Calculated properties

tetragonal Cs₂TeCl₄Br₂ [No. 139], (100) surface, 11.3 Å film / PET-OMat-S (machine-learned potential) / surface formation energy 0.1 J/m2
tetragonal TaCo₂Ni intermetallic [No. 119], (100) surface, 9.0 Å film / DFT (r2SCAN) (remark: doubtful) / surface formation energy 2.9 J/m2